First-principles data

DFT (r2SCAN) predicts that FeCoRhGe (F-43m) has a net magnetization of 1.4 μB/atom.
DFT (r2SCAN) gives orthorhombic titanium hydride (TiH) (Ibam) a net magnetization of 0.0 μB/atom.
r²SCAN+rVV10 predicts that orthorhombic bismuth oxide (Bi₂O₃) (Pmn2₁) has a net magnetization of 0.0 μB/atom.
optB86b-vdW predicts that monoclinic AgCNO (P2₁/m) has a net magnetization of 0.0 μB/atom.
DFT (r2SCAN) gives triclinic osmium tin arsenide (OsSn₄As₄) (P1) a net magnetization of 0.0 μB/atom.
r²SCAN+D4 predicts that NSe2Cl3 (P-1) has a net magnetization of 0.0 μB/atom.
DFT (r2SCAN) predicts that triclinic CdO₇S₂ (P-1) has a net magnetization of 0.0 μB/atom.
DFT (PBE) gives monoclinic Ga₄Se₄Si₇ (C2) a net magnetization of 0.0 μB/atom.
DFT (r2SCAN) gives AgMo3Te3 (P63/m) a net magnetization of 0.0 μB/atom.
HSEsol predicts that Ag2S (Cmcm) has a net magnetization of 0.0 μB/atom.
DFT (r2SCAN) gives tetragonal strontium ytterbium antimonide (SrYbSb) (I4/mmm) a net magnetization of 0.0 μB/atom.
DFT (PBEsol) gives LiLuF4 (I41/a) a net magnetization of 0.0 μB/atom.
hybrid DFT (HSE06) predicts that trigonal BeK₂O₈S₂ (P3) has a net magnetization of 0.0 μB/atom.
DFT (r2SCAN) gives monoclinic copper rhodium oxide (Cu₄Rh₅O₁₀) (C2/m) a net magnetization of 0.0 μB/atom.
DFT (r2SCAN) predicts that tetragonal ZrFe₂Ir₅ intermetallic (I4/mmm) has a net magnetization of 0.0 μB/atom.
r²SCAN+rVV10 predicts that orthorhombic copper chloride (Cu₂Cl₃) (Imm2) has a net magnetization of 0.2 μB/atom.
DFT (r2SCAN) gives tetragonal lutetium zinc silicide (LuZnSi) (I4₁md) a net magnetization of 0.0 μB/atom.
r²SCAN+rVV10 gives CsLa2CuSe6 (C2/c) a net magnetization of 0.0 μB/atom.
r²SCAN+rVV10 gives tetragonal F₂OTi (P4mm) a net magnetization of 0.0 μB/atom.
DFT (r2SCAN) predicts that Li7CuFe2O10 (C2) has a net magnetization of 0.0 μB/atom.
DFT (r2SCAN) gives rhombohedral cesium sodium ruthenium hydride (Cs₃NaRuH₆) (R-3m) a net magnetization of 0.0 μB/atom.
DFT (r2SCAN) gives tetragonal Cl₂OPd₂ (I4₁/amd) a net magnetization of 0.0 μB/atom.
DFT (PBE) predicts that tetragonal yttrium chromium germanide (YCr₂Ge₂) (I4/mmm) has a net magnetization of 0.0 μB/atom.
DFT (r2SCAN) gives Heusler InMgNi₂ a net magnetization of 0.0 μB/atom.
r²SCAN+rVV10 predicts that tetragonal cesium lithium manganese selenide (CsLiMnSe₂) (I-4m2) has a net magnetization of 0.0 μB/atom.
DFT (r2SCAN) predicts that CaLaMn2O6 (P21/m) has a net magnetization of 0.7 μB/atom.
r²SCAN+U predicts that triclinic chromium technetium oxide (CrTc₃O₆) (P1) has a net magnetization of 0.1 μB/atom.
r²SCAN+U gives CoP2O7 (P21) a net magnetization of 0.0 μB/atom.
r²SCAN+U gives LiMn3O6 (P2/m) a net magnetization of 0.7 μB/atom.
DFT (PBE) gives Gd4Ir7Si6 (Im-3m) a net magnetization of 0.0 μB/atom.
r²SCAN+rVV10 predicts that hexagonal sodium tin nitride (NaSnN) (P6₃mc) has a net magnetization of 0.0 μB/atom.
r²SCAN+rVV10 predicts that Tl2CdGeSe4 (I-42m) has a net magnetization of 0.0 μB/atom.